DFT results

Calculations on PdO2F (C2221) with vdW-DF-C09 yield a ΔH_f of -0.83 eV per atom.
Calculations on Pd2LaMg2 (Fmmm) with r²SCAN yield a length of lattice vector a of 5.876 Å, a length of lattice vector b of 5.899 Å, a c lattice constant of 12.41 Å, a theoretical density of 6.184 g/cm^3, a mean nearest-neighbour distance of 2.817 Å and a mean bond length at the Mg site for 8-fold coordination of 2.828 Å.
With TASK, we obtain for Cd4MgS4Se (R3m) (+0.8% biaxial strain in the (11-20) plane) a calculated minimum direct band gap of 2.303 eV.
With vdW-DF2, we obtain for Al2GaBN4 (I-42m) (under biaxial strain of -3% in the (001) plane) a cell volume per atom of 9.6 A^3/atom.